DFT results

Q: What does rev-vdW-DF2 give for HCOO* on Ir(211) at an EtCp precoverage of 1.6 nm⁻² (supercell area of 1.82 nm²)?
A: The shortest bond from adsorbate O to surface Ir is 2.09 Å, the O-C bond length within the adsorbate is 1.27 Å and the C-H bond length within the adsorbate is 1.10 Å.